Within PBEsol (partly with r2SCAN force constants) + T-matrix and Boltzmann transport, Ag at the C position in 4H-SiC (P6₃mc) (4H polytype, hexagonal (h) C site, charge +3, no free-carrier scattering, 1e20 defects/cm³) (remark: the same calculation in r2SCAN missed its lab check on dopants that give free carriers; the defect's scattering is probably a little low; from a small supercell, whose images affect the defect strongly) is found to have a mean phonon-defect scattering rate τ⁻¹ at a frequency of 2 THz of 270 ns⁻¹, a mean phonon-defect scattering rate τ⁻¹ at a frequency of 3 THz of 9.5 ns⁻¹, a mean phonon-defect scattering rate τ⁻¹ at a frequency of 4 THz of 13 ns⁻¹, a mean phonon-defect scattering rate τ⁻¹ at a frequency of 6 THz of 41 ns⁻¹, a mean phonon-defect scattering rate τ⁻¹ at a frequency of 8 THz of 120 ns⁻¹ and a mean phonon-defect scattering rate τ⁻¹ at a frequency of 12 THz of 130 ns⁻¹.